Crystal; Space group; Case; Functional; Remark; Result; experiment
AlHS; Pnnm; -; r2SCAN+D4; -; "density 1.94 g/cm³; energy above competing phases 41 meV/atom"; -
Co-Ni compound Co3Ni13; Amm2; (001) slab; r²SCAN; -; surface energy 2.2 J/m2; -
Zr5TaSi4; P4/m; (211) surface; r²SCAN; -; surface energy 2.1 J/m2; -
Bi2Si2O7; C2/m; -; HSE06; -; theoretical band gap 3.5 eV; -
NbPdSi; Pnma; (112) surface; r²SCAN; -; surface energy 2.1 J/m2; -
L12 YPt3(111) surface; Pm-3m; -; the study of adsorption in BEEF-vdW (on RPBE's structures); -; spread of the adsorption energy of CO over BEEF-vdW's ensemble 0.32 eV; -
Rb2MoAs2O9; P-1; -; r2SCAN+rVV10; -; volume 16 Å³/atom; -
Zn2SiO5; Imm2; neutral V_Si, Si-rich limit; r²SCAN; -; formation energy 13.1 eV; -
ordered Ta0.0625Nb0.9375B; Cmm2; -; r²SCAN; -; bulk modulus 275 GPa; -
ordered GeTe0.875Se0.125; R3m; -; the study of doping limits (r2SCAN+rVV10, against HSE06's band edges); -; "n-type doping limit below the conduction-band bottom 0.54 eV; p-type doping limit above the valence-band top -0.48 eV"; -
strontium tin oxide Sr2SnO4; Cmce; Se_i; r2SCAN, against HSE06's band edges; -; "defect's donor level, below the conduction-band bottom 2.72 eV; defect's acceptor level, above the valence-band top 3.44 eV; defect's deepest level, from the nearer band edge 1.89 eV"; -
Ba16Al31SbO64; P1; -; HSE06; -; theoretical band gap with spin-orbit coupling 4.19 eV; -
Cu2CdSiSe3S; Cm; -; HSEsol; -; formation energy -0.6 eV/atom; -
Zr4GaC3; P63/mmc; (0001) surface; r²SCAN; -; surface energy 2.1 J/m2; -
Cu-Ag compound Cu3Ag4; I4/mmm; -; r2SCAN+rVV10; -; bulk modulus 130 GPa; -
V3BO6; Pnma; -; r2SCAN+U; -; formation energy -2.6 eV/atom; -
Ga3SiCN3; P3m1; -; r²SCAN; -; formation energy -0.6 eV/atom; -
MgCdGe2P4; I-4; -; the study of doping limits (r2SCAN, against HSE06's band edges); -; "n-type doping limit below the conduction-band bottom 0.43 eV; p-type doping limit above the valence-band top 0.30 eV; lower doping limit 0.30 eV"; -
molybdenum carbide Mo3C2; R-3c; -; PBEsol; -; formation energy -0.1 eV/atom; Mo3C2 (phase not stated): formation enthalpy = -64 kJ/mol
strontium niobium oxide Sr3Nb4O12; Im-3; -; r²SCAN; -; bulk modulus 185 GPa; -
magnesium indium sulfide MgIn2S4; P4122; -; r²SCAN; -; magnetic moment 0.0 μB/atom; -
ordered Ba0.5Sr0.5ZrO3; P4/mmm; -; G0W0@r2SCAN; -; theoretical excess of the least direct gap over the band gap by G0W0, before the exciton 0.35 eV; -
MgZn4Fe4Rh3O16; C2/m; -; HSE06; -; formation energy -1.5 eV/atom; -
cadmium manganese iodide CdMnI4; C2/m; -; r2SCAN+rVV10; the magnetic order is undecided; "largest atomic moment 4.57 μB; magnetisation 0.28 T; lead of parallel spins over the best other order -3 meV per magnetic atom"; -
SrIBr; Pnma; -; r2SCAN+rVV10; -; volume 37 Å³/atom; -
ytterbium germanide Yb3Ge5; P-62m; (11-20) slab; r²SCAN; -; surface energy 1.0 J/m2; -
RuSi31; Cm; -; r²SCAN; -; magnetic moment 0.0 μB/atom; -
Zn2PN3; Cmc21; -; the study of doping limits (r2SCAN, against HSE06's band edges); -; "n-type doping limit below the conduction-band bottom 0.74 eV; p-type doping limit above the valence-band top 0.47 eV; lower doping limit 0.47 eV"; -
ordered CeSe0.5S0.5; P4/mmm; -; r2SCAN+rVV10; -; theoretical band gap 0.0 eV; -
Ga3O3(AsO4); R3m; -; r2SCAN+rVV10; -; bulk modulus 164 GPa; -
Fe-Ga compound FeGa3; P42/mnm; O_i; r²SCAN; -; "binding energy of one added O atom 1.52 eV; volume that one added O atom takes up 6.7 Å³; change of the cell's net moment with one O atom added 0.00 μB"; -
barium magnesium oxide BaMgO2; Cmcm; -; G0W0@r2SCAN (with r2SCAN's spin-orbit coupling added); -; "theoretical least direct gap by G0W0 with spin-orbit coupling 5.69 eV; theoretical excess of the least direct gap over the band gap by G0W0 with spin-orbit coupling 0.12 eV"; -